Simulation summary

Formula, Case, Functional, Remark, Result
β-Si₃N₄(0001) with surface group densities of 6.0 nm⁻² (OH) and 6.0 nm⁻² (NH), "reaction Mo(MeCp)(CO)2(NO) → Mo(MeCp)(CO)(NO)* + CO (Mo(MeCp)(CO)2(NO) = dicarbonyl(methylcyclopentadienyl)(nitrosyl)molybdenum), 1.50 nm² cell, gas at 10 Pa", transition-state theory on ωB97M-V//r2SCAN+rVV10, r2SCAN+rVV10 missed its lab check on sticking probabilities; a lower path may exist; the slab has a lower form; with estimated vibrations, "log10 of the net turnover frequency in s⁻¹ at 150 °C, neglecting competing reactions -7.3; log10 of the net turnover frequency in s⁻¹ at 250 °C, neglecting competing reactions -6.2; log10 of the net turnover frequency in s⁻¹ at 350 °C, neglecting competing reactions -5.4; log10 of the net turnover frequency in s⁻¹ at 450 °C, neglecting competing reactions -4.8"
clean (0001) surface of ruthenium, "reaction Ru(dmbd)(CO)3 → Ru(dmbd)(CO)2* + CO* (Ru(dmbd)(CO)3 = tricarbonyl(2,3-dimethylbutadiene)ruthenium), 1.01 nm² cell, gas at 10 Pa", transition-state theory on r2SCAN+rVV10, this method missed its lab check on sticking probabilities; an upper limit; no saddle was found, "log10 of the net turnover frequency in s⁻¹ at 150 °C, neglecting competing reactions 4.2; log10 of the net turnover frequency in s⁻¹ at 250 °C, neglecting competing reactions 4.1; log10 of the net turnover frequency in s⁻¹ at 350 °C, neglecting competing reactions 4.1; log10 of the net turnover frequency in s⁻¹ at 450 °C, neglecting competing reactions 4.1"
a-SiO₂ with an OH site density of 4.1 sites/nm², "reaction O-H* + InCp → O-In* + CpH (InCp = (cyclopentadienyl)indium) at a full inhibitor layer of (dimethylamino)trimethylsilane (bound by SiMe3(NMe2) + H* → SiC3H9* + C2H7N; 2.8 per nm²), less one molecule per cell,, 1.45 nm² cell, gas at 10 Pa", transition-state theory on HSE06-D3(BJ)//r2SCAN+rVV10, not checked against measurements; one patch of a glass that a learned potential made; the slab has a lower form; with estimated vibrations, "log10 of the net turnover frequency in s⁻¹ at 150 °C, neglecting competing reactions -1.8; log10 of the net turnover frequency in s⁻¹ at 250 °C, neglecting competing reactions -1.4; log10 of the net turnover frequency in s⁻¹ at 350 °C, neglecting competing reactions -1.0"
a-HfO₂ with an OH site density of 6.7 sites/nm², "reaction O-H* + Hf(NMe2)4 → O-Hf(NMe2)3* + HNMe2 (Hf(NMe2)4 = tetrakis(dimethylamido)hafnium) at a full inhibitor layer of CF3COOH (bound by CF3COOH + OH* → C2O2F3* + H2O; 4.2 per nm²), less one molecule per cell,, 1.19 nm² cell, gas at 10 Pa", transition-state theory on rev-vdW-DF2//r2SCAN+rVV10, "not checked against measurements; from a constrained structure, not a true saddle; one patch of a glass that a learned potential made; with estimated vibrations", "log10 of the net turnover frequency in s⁻¹ at 150 °C, neglecting competing reactions -5.6; log10 of the net turnover frequency in s⁻¹ at 250 °C, neglecting competing reactions -5.5; log10 of the net turnover frequency in s⁻¹ at 350 °C, neglecting competing reactions -5.5"
clean (110) surface of tungsten, "reaction Ru(tmm)(CO)3 → Ru(tmm)(CO)2* + CO* (Ru(tmm)(CO)3 = tricarbonyl(trimethylenemethane)ruthenium) at a full inhibitor layer of butanethiol (bound by BuSH → C4H9* + S* + ½ H2; 2.7 per nm²), less one molecule per cell,, 1.48 nm² cell, gas at 10 Pa", transition-state theory on optB88-vdW//r2SCAN+rVV10, "not checked against measurements; an unconfirmed saddle; the inhibitors move aside, over an unknown barrier; the product can fall back, so it assumes a further step that takes 1 s; with estimated vibrations", "log10 of the net turnover frequency in s⁻¹ at 150 °C, neglecting competing reactions -2.2; log10 of the net turnover frequency in s⁻¹ at 250 °C, neglecting competing reactions -1.9; log10 of the net turnover frequency in s⁻¹ at 350 °C, neglecting competing reactions -1.7"
a-Al₂O₃ with an OH site density of 7.2 sites/nm², "reaction [C5H9O2]* + MoCl5 → Cl* + [C5H9O2]MoCl4 at a full inhibitor layer of pivalic acid (bound by tBuCOOH + OH* → C5H9O2* + H2O; 3.6 per nm²), less one molecule per cell,, 1.11 nm² cell, gas at 10 Pa", transition-state theory on r2SCAN+rVV10, "not checked against measurements; from a constrained structure, not a true saddle; one patch of a glass that a learned potential made; the slab has a lower form; with estimated vibrations", "log10 of the net turnover frequency in s⁻¹ at 250 °C, neglecting competing reactions -7.0; log10 of the net turnover frequency in s⁻¹ at 400 °C, neglecting competing reactions -6.0; log10 of the net turnover frequency in s⁻¹ at 550 °C, neglecting competing reactions -5.3"